Computed values

r2SCAN with HSE06 band edges predicts that O on N's site in Li5La5Si4N12 (P-4b2) (site 8i at 0.03 0.33 0.81, in the growth that favours it most) (remark: further charges may be stable) has a formation energy with Fermi level in mid gap of -0.30 eV. r2SCAN with HSE06 band edges predicts that interstitial Al in hexagonal BaAl2O4 (P63) (in the growth that favours it most) (remark: further charges may be stable) has a formation energy with Fermi level in mid gap of -1.05 eV. r2SCAN with HSE06 band edges predicts that N replacing O in hexagonal yttrium oxysulfide (#164) (at the chemical potential limit most favorable to the defect) has a formation energy with Fermi level in mid gap of 0.83 eV. r2SCAN with HSE06 band edges gives As replacing Si in larnite (dicalcium silicate) (at the chemical potential limit most favorable to the defect) a formation energy with Fermi level in mid gap of 0.72 eV.